DFT results

Task: estimate the DFT (r2SCAN) result for IrCoCdSi (P4mm).
Answer: net magnetic moment 0.20 μB/atom

Task: estimate the WC result for a (10-10)-oriented slab of MnSb (manganese monoantimonide) (thickness ~10 Å, Bi replacing the outermost Sb atoms).
Answer: net magnetic moment 1.59 μB/atom

Task: estimate the rev-vdW-DF2 result for HfVTe4 (P2/m).
Answer: net magnetic moment 0.23 μB/atom

Q: What does DFT-PBEsol give for a (110) slab of CsCl-type iron rhodium (12.8 Å slab)?
A: The net magnetic moment is 2.13 μB/atom.

Task: estimate the DFT-PBEsol result for the (11-20) surface of TaVN2 (P-6m2) (5.7 Å film).
Answer: net magnetic moment 0.15 μB/atom

Task: estimate the vdW-DF-cx result for monoclinic VNbSe4 (No. 10).
Answer: net magnetic moment 0.17 μB/atom

Task: estimate the DFT-PBEsol result for monoclinic WHfTi2O8 (No. 3).
Answer: net magnetic moment 0.12 μB/atom

Task: estimate the r2SCAN+rVV10 result for cubic CoAg3 (No. 221).
Answer: net magnetic moment 0.48 μB/atom

Q: What does hybrid DFT (HSE06) give for a 2D sheet of VCrBr3Cl3?
A: The net magnetic moment is 0.62 μB/atom.

Task: estimate the DFT-PBEsol result for a (100) slab of tetragonal CeFeSi (No. 129) (10.0 Å slab).
Answer: net magnetic moment 0.00 μB/atom

Task: estimate the DFT-PBEsol result for cubic BeCoNiGe (No. 216).
Answer: net magnetic moment 0.19 μB/atom

Q: What does LAK give for hexagonal V3Mn3Sn2 (No. 187) (remark: doubtful)?
A: The net magnetic moment is 0.83 μB/atom.